compound  system  functional  effective coordination number of Nb  mean bond length of Nb [Å]  effective coordination number of Hf  mean bond length of Hf [Å]  effective coordination number of Mg  mean bond length of Mg [Å]
tetragonal HfO2:Mg,Nb (P42/nmc, 3.12% Mg and 6.25% Nb relative to all cations)  relaxed lattice parameters and positions (zero stress), one Hf29Nb2MgO64 SQS, no configurational averaging  r2SCAN+rVV10  4.4  1.926  6.6  2.133  5.6  2.104